Simulation summary

BLYP+D3 predicts that rock-salt zinc oxide(110) surface in Fm-3m, #225 (9.2 Å thick layer) has an electron affinity χ of 4.7 eV. In experiments on ZnO (P63mc), the electron affinity is 4.17 eV (from conduction band minimum versus vacuum).

GFN1-xTB (tight binding) predicts that a phosphorus dopant on a germanium site in Ge2SiC in P-4m2, #115 (site fraction 1/16) has a DOS within ~0.4 eV of E_F of 0.156 states/eV per atom.